Simulation summary

## α-tellurium dioxide (001), t_film = 5.6 Å
DFT-PBE results
CBM depth below vacuum: 4.46 eV

## O'3-sodium nickel oxide (100), t_film = 7.5 Å
DFT-PBEsol results
surface energy: 0.88 J m-2

## Ir2FeMnLaAs12 (No. 2)
DFT (r2SCAN) results
hole conductivity effective mass (directional harmonic mean): 0.174 m₀

## ordered Cd0.25Hg0.25Zn0.5S (11-20) (No. 156), t_film = 6.0 Å
DFT-PBE results
ionisation energy: 6.08 eV

## zinc-blende Sn0.5Ge0.5, In atom occupying a Sn lattice site, 6.25% In-doped
DFT (r2SCAN) results
unit-cell edge length a: 6.126 angstrom
average bond length at the dopant site (4 nearest neighbors): 2.632 angstrom
volume change per atom: -0.068 %

## KYS2 (R-3m), (11-20) surface, 10.1 Å film
r²SCAN+D3(BJ) results
surface energy: 0.93 J m-2

## AuCsSe (No. 63), neutral Cs monovacancy, 24-site supercell, all Δμ = 0 relative to the elemental phases
PBE+D4 results
remark: doubtful: it includes the strain energy of another functional's geometry
formation energy: 2.77 eV

## Ti2MoSi6 (C222)
DFT-PBEsol results
average volume per atom: 13.6 Å^3/atom